(Y, Al) co-substituted perovskite SrTiO$_{3}$ (2 Y on Sr sites and 2 Al on Ti sites per 8 formula units), one quasi-random cell, stress-free / LDA (remark: not checked against measurements) / energy relative to 0.75 perovskite SrTiO3 + 0.25 perovskite YAlO3 142.1 meV per formula unit